{"compound": "HfTi2B4", "space_group": "Immm", "method": "HSE06 hybrid DFT", "average volume per atom [Å³ per atom]": 10.2}
{"compound": "VSb₃N₅", "space_group": "Cm, #8", "method": "r2SCAN meta-GGA", "average volume per atom [Å³ per atom]": 15.6}